Al1 Cu2 Sr2 Zn1 (Ibam) / DFT-r2SCAN / resistivity times mean free path along worst axis: 34.5 ×10⁻¹⁶ Ω m²
Cs3 Dy3 Pa1 S8 (R-3m) / r²SCAN+rVV10 / electron effective mass: 0.61 m_e
MnPd14Sb (P4/mmm) / DFT-r2SCAN / field gradient Vzz (Mn): -0.59 ×10²¹ V/m² / field gradient's asymmetry (Mn): 0.00 / quadrupole coupling size (Mn): 4.69 MHz / highest NQR line (Mn): 1.41 MHz / field gradient Vzz (Sb): -3.23 ×10²¹ V/m² / field gradient's asymmetry (Sb): 0.00
Rb2Sb2Se3S (P1) / r²SCAN+rVV10 / bulk modulus: 16 GPa